{"compound": "ordered RuGe0.75Si0.25", "space_group": "R3", "system": "neutral Ge-on-Si antisite, 32-atom cell, μi = μi(pure element)", "method": "PBEsol", "defect formation energy [eV]": 0.65}
{"compound": "ordered LiAl0.25Ga0.75C", "space_group": "P-43m", "method": "PBEsol", "birefringence (extraordinary less ordinary index)": 0.000}